Simulation summary

Y6MnTe2 [P-62m] | r2SCAN meta-GGA | total magnetic moment per atom 0.1 Bohr magnetons per atom
NbVC2 [R-3m] | r2SCAN meta-GGA | total magnetic moment per atom 0.0 Bohr magnetons per atom